First-principles data

gaseous SnF(NH2)2 (name: diamidofluorotin) was studied in ωB97X-D3(BJ), where its Sn–F separation equals 1.939 Å, its distance from central Sn to ligand N equals 2.034 Å, its minimum bond angle θ(F–Sn–N) equals 101 °, its max. bond angle F-Sn-N equals 102 ° and its N–Sn–N angle equals 107 °.